Relaxed structures from a DFT study of the etch step (*Si)SiHF2 + H(g) → *Si• + SiH2F2(g) (H• breaking the last Si-Si back bond) on Si(111), with one H on each top Si atom

They can include metastable forms and reference structures, such as a clean host or a free molecule. Learned potentials proposed many of the starting structures, and made any amorphous part.

A slab (F2H19Si55, net moment 1 μB), relaxed in r2SCAN+rVV10 with the first 27 atoms held:
76
Lattice="11.531 0 0 -5.7655 9.9861 0 0 0 27.5" pbc="T T F"
H 1.922 1.11 6
H 5.765 1.11 6
H 9.609 1.11 6
H 0 4.438 6
H 3.844 4.438 6
H 7.687 4.438 6
H -1.922 7.767 6
H 1.922 7.767 6
H 5.766 7.767 6
Si 1.922 1.11 7.496
Si 5.765 1.11 7.496
Si 9.609 1.11 7.496
Si 0 4.438 7.496
Si 3.844 4.438 7.496
Si 7.687 4.438 7.496
Si -1.922 7.767 7.496
Si 1.922 7.767 7.496
Si 5.766 7.767 7.496
Si 0 0 8.28
Si 3.844 0 8.28
Si 7.687 0 8.28
Si -1.922 3.329 8.28
Si 1.922 3.329 8.28
Si 5.766 3.329 8.28
Si -3.844 6.657 8.28
Si 0 6.657 8.28
Si 3.844 6.657 8.28
Si -0.001 0 10.63
Si 7.689 -0.001 10.63
Si -1.921 3.328 10.63
Si 1.921 3.329 10.631
Si 5.767 3.328 10.63
Si -3.842 6.658 10.627
Si -0.001 6.658 10.628
Si 3.843 6.658 10.631
Si -1.922 9.985 10.627
Si 0.001 2.219 11.421
Si 3.844 2.217 11.413
Si 7.689 2.218 11.417
Si -1.922 5.547 11.414
Si 1.92 5.549 11.417
Si 5.768 5.549 11.413
Si -3.843 8.877 11.415
Si 0.001 8.877 11.414
Si 3.845 8.876 11.421
Si 0.002 2.219 13.774
Si 3.844 2.208 13.763
Si 7.691 2.217 13.769
Si -1.918 5.549 13.764
Si 1.916 5.551 13.77
Si 5.775 5.553 13.763
Si -3.842 8.876 13.765
Si 0.001 8.873 13.764
Si 3.844 8.875 13.774
Si 1.922 1.106 14.536
Si 5.77 1.105 14.528
Si 9.612 1.108 14.536
Si -0.002 4.437 14.539
Si 3.85 4.435 14.507
Si 7.693 4.437 14.528
Si -1.921 7.766 14.528
Si 1.922 7.769 14.539
Si 5.769 7.769 14.536
H 1.929 1.098 16.03
H 5.767 1.104 16.024
H 9.609 1.11 16.031
H -0.014 4.447 16.032
H 7.693 4.44 16.024
H -1.919 7.766 16.024
H 1.907 7.774 16.032
H 5.78 7.766 16.03
Si 3.818 4.454 16.84
F 2.478 3.753 17.343
F 3.763 5.965 17.342
H 4.95 3.797 17.531
H 3.795 4.481 19.87

A slab (F2H19Si55, net moment 1 μB), relaxed in r2SCAN+rVV10 with the first 27 atoms held:
76
Lattice="11.531 0 0 -5.7655 9.9861 0 0 0 27.5" pbc="T T F"
H 1.922 1.11 6
H 5.765 1.11 6
H 9.609 1.11 6
H 0 4.438 6
H 3.844 4.438 6
H 7.687 4.438 6
H -1.922 7.767 6
H 1.922 7.767 6
H 5.766 7.767 6
Si 1.922 1.11 7.496
Si 5.765 1.11 7.496
Si 9.609 1.11 7.496
Si 0 4.438 7.496
Si 3.844 4.438 7.496
Si 7.687 4.438 7.496
Si -1.922 7.767 7.496
Si 1.922 7.767 7.496
Si 5.766 7.767 7.496
Si 0 0 8.28
Si 3.844 0 8.28
Si 7.687 0 8.28
Si -1.922 3.329 8.28
Si 1.922 3.329 8.28
Si 5.766 3.329 8.28
Si -3.844 6.657 8.28
Si 0 6.657 8.28
Si 3.844 6.657 8.28
Si 0 0.005 10.629
Si 3.843 0 10.631
Si -1.918 3.326 10.629
Si 1.927 3.33 10.634
Si 5.77 3.328 10.627
Si 0 6.654 10.632
Si 3.845 6.662 10.627
Si 7.683 6.655 10.628
Si 1.919 9.985 10.627
Si 0.006 2.222 11.426
Si 3.853 2.223 11.42
Si 7.69 2.216 11.415
Si -1.927 5.546 11.41
Si 5.755 5.541 11.424
Si 1.932 5.551 11.421
Si -3.847 8.872 11.408
Si -0.002 8.874 11.415
Si 3.843 8.881 11.412
Si 0.021 2.23 13.78
Si 3.866 2.186 13.771
Si 7.695 2.209 13.764
Si -1.947 5.543 13.755
Si 5.748 5.538 13.776
Si 1.903 5.582 13.773
Si -3.858 8.858 13.753
Si -0.015 8.87 13.764
Si 3.841 8.89 13.76
Si 1.932 1.086 14.527
Si 5.784 1.094 14.541
Si 9.625 1.12 14.532
Si 7.669 4.423 14.533
Si -0.017 4.459 14.526
Si -1.939 7.756 14.526
Si 1.918 7.792 14.533
Si 5.744 7.761 14.528
Si 3.664 4.338 14.74
H 2.58 3.692 15.709
H 1.947 1.066 16.021
H 5.784 1.088 16.034
H 9.613 1.109 16.027
H 7.703 4.409 16.024
H -0.025 4.481 16.02
H -1.939 7.757 16.021
H 1.92 7.79 16.029
H 5.749 7.807 16.019
Si 4.281 4.694 16.979
F 5.616 5.506 17.286
F 4.526 3.247 17.595
H 3.192 5.355 17.728
